DFT results

Within r2SCAN+rVV10, the ligand transfer O* + GeF4 → O-GeF3* + F*, which hands F to a top Si atom (originally bonded to 4 O) on amorphous SiO2 bearing 1.4 free OH groups per nm² (1.45 nm² surface cell) (remark: not checked against measurements; a higher saddle may lie on the way; one patch of a glass that a learned potential made; the saddle covers only a later part of the step; the saddle covers only part of the step; the site is in a strained three-membered ring; the surface is metastable, as it has a lower form) is found to have an activation energy of the reverse reaction of 1.97 eV.